First-principles data

RPBE//rev-vdW-DF2 run on reaction Pt(CH3)3(Cp)* → Pt(CH3)2(Cp)* + CH3* on Si-terminated PtSi(011) (axes b < a < c) finished: apparent activation energy relative to the gas-phase reactant = 0.64 eV
scalar-relativistic r2SCAN run on cobalt–palladium neutral-atom pair in isolation, unrestricted formalism, lowest electronic state obtained finished: ⟨S²⟩(R = 1.3 Å) = 3.76, ⟨S²⟩(R = 1.4 Å) = 3.76, ⟨S²⟩(R = 1.5 Å) = 3.76, ⟨S²⟩(R = 1.6 Å) = 3.77, ⟨S²⟩(R = 1.8 Å) = 3.77, ⟨S²⟩(R = 2 Å) = 3.78
HSE06 at r2SCAN's lattice run on wurtzite ZnO (P63mc), Al on Zn's site next to N on O's site, charge 0, Cs symmetry, local vibrational mode: the highest of 9, shared by the defect's Al and N (remark: its lab check passed, but had no case like this) finished: wave number within the harmonic approximation = 813 cm^-1
r2SCAN run on tetragonal Al2Cu (I4/mcm, no. 140), freestanding 1.35-nm-diameter nanowire oriented along the [100] direction, 60 atoms per unit cell, composition Al40Cu20, T = 300 K, transport along the wire axis, projected onto atomic spheres (remark: partly reconstructed from the ideal cut; the k-mesh may miscount a channel) finished: G_undercoordinated/G_total (ballistic) = 55.0 %
binary-encounter-Bethe (BEB) theory on Hartree-Fock orbitals with an ωB97M-V threshold run on gaseous Ta(SH), name: (sulfanyl)tantalum (remark: not checked against measurements; Hartree-Fock's electronic state may differ from DFT's; a ground state's spin is unsure) finished: total EI cross section (50 eV) = 9.97 Å², total EI cross section (70 eV) = 9.84 Å², total EI cross section (100 eV) = 9.09 Å², total EI cross section (200 eV) = 6.76 Å², total EI cross section (500 eV) = 3.80 Å², total EI cross section (1000 eV) = 2.27 Å²
rev-vdW-DF2 run on C in place of one Si atom 0.3 Å below the Si-terminated C49-TiSi2(021) surface, axes a < c < b, C relaxes off the site (remark: this method missed its lab check on pure metals; the real surface would probably be partly covered by its own adatoms) finished: E_sub (C from CH4(g) − 2 H2(g), Si to Si(s)) = 2.82 eV, segregation energy ΔE_seg referenced to a like site 5.1 Å beneath the surface (negative values favour this site) = -1.22 eV
transition-state theory on HSE06-D3(BJ)//r2SCAN+rVV10 run on amorphous SiO2 film surface with an areal OH density of 4.1/nm², trichloro(cyclopentadienyl)hafnium adsorbed on a full inhibitor layer of acetic acid (bound by AcOH + OH* → C2H3O2* + H2O; 3.4 per nm²), less one molecule per cell,, surface cell area 1.45 nm², p = 10 Pa (remark: not checked against measurements; one patch of a glass that a learned potential made; the slab has a lower form; with estimated vibrations) finished: log10 θeq of the intact molecule at 250 °C, neglecting reactions = -4.9
RPBE//rev-vdW-DF2 run on the reaction CH3CH* → CH3* + CH* on Si-terminated ZrSi2(021) (axes c < a < b) (remark: not checked against measurements) finished: ΔE_rxn (species adsorbed separately) = -0.73 eV
HSE06 ΔSCF on r2SCAN+rVV10 geometries run on gaseous 1,3-dimethylimidazol-2-ylidene (IMe), C atom (bonded to H, C and N; one of 2 alike), isolated molecule finished: C 1s core-electron binding energy (CEBE) relative to vacuum after calibration to a single measured line = 290.95 eV, ΔEB(C 1s) relative to C bound to 4 H in CH4(g) = 0.11 eV
rev-vdW-DF2 on r2SCAN+rVV10 geometries run on Cr adatom on substrate-free graphene with a 5/7-ring tilt grain boundary of misorientation 21.8° (remark: not checked against measurements) finished: through-plane migration barrier across the sheet from the landing site = 4.41 eV
ωB97M-V/SMD//B3LYP-D4 run on first transition state in the aqueous cleavage of the Ge-N bond of Ge(OH)3-NHGe(OH)3 (a cluster model of the oxidised surface of a nitride of Ge) by F⁻, 3 further explicit waters, etchant at 1 mol/L, associative path; at this point: Ge-F forms finished: Ge(central)–N(leaving) Wiberg index = 0.76, IAO partial charge of the central Ge = 1.71 e, leaving-nitrogen IAO charge = -1.09 e, Ge-F Wiberg bond order (forming bond) = 0.14
r2SCAN with HSE06 band edges run on alpha-Si3N4, point defect B_N, at the 2a Wyckoff position with 3 Si nearest neighbours, average distance 1.73 Å (remark: such peaks were too low in GaN) finished: emission peak energy for radiative hole capture in charge state -1 = 2.77 eV
harmonic transition-state theory on r2SCAN+rVV10//rev-vdW-DF2 run on reaction Mo((CH3)3CN)2(N(CH3)2)2* → Mo((CH3)3CN)2(N(CH3)2)* + N(CH3)2* on Mo(110) precovered with 4.6 NH per nm², surface cell area 1.75 nm² (remark: the same calculation in rev-vdW-DF2 missed its lab check on clean surfaces' barriers; may be too fast, as any rise to the separated fragments isn't counted) finished: log10 of the rate constant of the forward reaction in s⁻¹ at 200 °C = 8.5, log10 of the rate constant of the forward reaction in s⁻¹ at 300 °C = 9.3, log10 of the rate constant of the forward reaction in s⁻¹ at 400 °C = 9.9, base-10 logarithm of the reaction probability per incident gas molecule at 300 °C, if not blocked by the layer = 0.0
HSE06 on r2SCAN geometries run on amorphous In-Ga-O with In:Ga = 1:1, O atom (bonded to 1 In and 2 Ga; 3.65 Å from the defect) at interstitial H (charge +1; as a hydroxyl; nearest metals In at 2.6 Å, In at 2.7 Å, Ga at 2.8 Å, In at 2.8 Å and Ga at 2.9 Å) (remark: such values missed their lab check; a learned potential made the glass) finished: ¹⁷O quadrupole coupling C_Q (eQV_zz/h) = 3.96 MHz
LDA run on La-doped wurtzite Zn0.67Mg0.33O with La on 12.5% of cation sites and charge-compensating vacancies on 6.25% of cation sites, zero stress, one Zn23Mg16La6O48 special quasirandom structure (SQS), single-domain (remark: not checked against measurements) finished: piezoelectric stress coefficient e33 = 1.54 C m⁻², piezoelectric stress coefficient e31 = -0.10 C m⁻², piezoelectric stress coefficient e15 = -0.35 C m⁻², piezoelectric stress constant e31,f of a clamped thin film = -0.88 C m⁻²
DD-PBE0 run on diffusion of the Al interstitial or interstitialcy along the Σ5 (001) twist grain boundary in diamond-cubic Si, with charge +1 (remark: not checked against measurements; no finite-size charge correction) finished: ΔEm ([310]) = 1.47 eV, ΔEm ([-130]) = 1.56 eV
PBE0-D3(BJ)/SMD//B3LYP-D4 run on aqueous cleavage of the Si-H bond of Si(BH3⁻)(SiH3)(OH)-H (a cluster model of silicon with boron) by HF, 3 further explicit waters, etchant at 1 mol/L, an alternative to the lowest path found, dissociative path (remark: this method missed its lab check; rough, as a constrained structure stands in for a saddle) finished: activation free energy at 25 °C (largest rise from the reactants or any earlier minimum) = 109.6 kJ/mol
DLPNO-CCSD(T)/CBS//B3LYP-D4 plus ωB97M-V/SMD solvation with no outer waters run on ligand substitution [Pb(NH2OH)(H2O)5]²⁺ + NH2OH ⇄ [Pb(NH2OH)2(H2O)3]²⁺ + 2 H2O in aqueous medium, ligand, in any protonation state: hydroxylamine (remark: the same calculation in ωB97M-V/SMD missed its lab check; the method's mean absolute error on like measurements is 9.5 log units) finished: base-10 logarithm of the binding constant K at 25 °C = 3.5
r2SCAN run on hexagonal Al3Zr5C (P63/mcm, no. 193), relaxed using the r2SCAN functional finished: (ρ₀λ)_a, constant mean free path = 41.9 ×10⁻¹⁶ Ω m², (ρ₀λ)_c, constant mean free path = 7.20 ×10⁻¹⁶ Ω m², ρ×λ figure of merit (constant mean free path, from the isotropic average of the conductivity tensor) = 16.1 ×10⁻¹⁶ Ω m²
r2SCAN run on reduced-density amorphous InGaZnO4 (ρ = 5.24 g cm⁻³), O atom (bonded to 1 In, 1 Ga and 1 Zn at 1.83 to 2.07 Å), pristine, quenched model 5 (remark: such values missed their lab check; a learned potential made the glass) finished: ¹⁷O quadrupole coupling C_Q (eQV_zz/h) = 5.01 MHz, quadrupolar asymmetry parameter ηQ = 0.32
LAK on r2SCAN geometries run on amorphous In-Ga oxide (In:Ga = 1:2), Ga atom (bonded to 5 O; 3.48 Å from the defect) at an O vacancy holding one H (charge +1; as H on metal; the missing O was bonded to 1 In and 2 Ga; nearest metals Ga at 1.9 Å, Ga at 2.0 Å, In at 2.3 Å, In at 3.3 Å and Ga at 3.5 Å) (remark: such values missed their lab check; a learned potential made the glass; the sign means little, as η is near 1) finished: ⁷¹Ga C_Q = -9.0 MHz
transition-state theory on r2SCAN+rVV10 run on amorphous Al2O3 film surface with an areal OH density of 7.2/nm², reaction O-H* + acetone → O-(acetone·H)*, surface cell area 1.11 nm², p = 10 Pa (remark: this method missed its lab check on sticking probabilities; includes a surface proton's move; one patch of a glass that a learned potential made; the slab has a lower form; with estimated vibrations) finished: base-10 logarithm of the Arrhenius A factor for reaction from the adsorbed precursor state in s⁻¹ at 250 °C = 12.0, log10[k(250 °C)/s⁻¹] for the adsorbed precursor state reacting = 1.2
HSE06 run on an O vacancy in amorphous In-Ga-Zn oxide (In:Ga:Zn = 3:1:2), mean over samples, Fermi level at the conduction band minimum, against ½O2 (remark: a learned potential made the glass; not checked against measurements) finished: formation plus migration energy for long-range diffusion, from the lowest-energy site, charge state +2 = 2.95 eV
HSE06+D3(BJ)//r2SCAN+rVV10 run on single Ru adatom on Ge(100)-(2×1):H (1 H per Ge dimer atom), allowing chemical reaction with the surface (remark: the same calculation in r2SCAN+rVV10 missed its lab check; it reacts with the surface, and a lower structure may well be missing) finished: adatom binding energy Eb, free-atom reference (positive = bound) = 3.57 eV
optB88-vdW//rev-vdW-DF2 run on IrF* dissociation to Ir* + F* at the Al/Ir-terminated IrAl(110) surface (remark: this method puts whole depositions too far uphill) finished: ΔE_rxn (species adsorbed separately) = 0.06 eV
ωB97X-D3(BJ) run on gas-phase H2 activation by Fe(CO)4 through oxidative addition to yield FeH2(CO)4 finished: first reactant's Hirshfeld charge on iron = -0.01 e, reactive hydrogen–hydrogen bond length in the second reactant = 0.76 Å, Mayer bond order for the H-H bond of the second reactant that undergoes reaction = 1.00
PBEsol run on cubic Cu (Fm-3m, no. 225), [010]-oriented step edge on the (100) face, unreconstructed, monatomic height (remark: not checked against measurements; not resolved from the numerical error) finished: A in the step energy per length β(w) = β0 + A/w² (w = terrace width) = 122 meV Å
rev-vdW-DF2 run on bond scission of adsorbed COOH that gives CO* and OH* on the Al-terminated (110) surface of Al3Ta (remark: not checked against measurements) finished: ΔE_rxn (species adsorbed separately) = -0.86 eV
harmonic transition-state theory on RPBE//rev-vdW-DF2 run on CH2CH(CH)O* → CH2CHO* + CH* on Ir(111) finished: log10 of the rate constant of the forward reaction in s⁻¹ at 200 °C = 9.0, log10 of the rate constant of the forward reaction in s⁻¹ at 300 °C = 9.7, log10 of the rate constant of the forward reaction in s⁻¹ at 400 °C = 10.2, log₁₀(k_−1/s⁻¹), reverse step, per site with θ = 1 for each reacting adsorbate, T = 300 °C = -0.7
r2SCAN-D4//ωB97X-D3(BJ) run on gaseous InMe(hfac)⁻, singlet, anion of: (hexafluoroacetylacetonato)(methyl)indium finished: singlet–triplet splitting ΔEST (triplet minus singlet, no ZPE) = 0.35 eV
PBEsol run on hexagonal TaN (P-6m2, no. 187), WC-type, uniaxial compression along [2-1-10], other stress components relaxed finished: compressive load per unit instantaneous area at 0.8% axial shortening = 4.76 GPa, compressive load per unit instantaneous area at 2% axial shortening = 12.6 GPa, compressive load per unit instantaneous area at 4% axial shortening = 27.6 GPa, compressive load per unit instantaneous area at 6% axial shortening = 44.6 GPa, compressive load per unit instantaneous area at 8% axial shortening = 63.8 GPa, compressive load per unit instantaneous area at 10% axial shortening = 85.5 GPa
CCSD(T)//ωB97X-D3(BJ) run on Cl-atom loss on electron ionization of gaseous SbCl2Br (products: SbClBr⁺ + Cl + 2 e⁻) (remark: not checked against measurements) finished: 0 K thermochemical limit for the reaction = 11.49 eV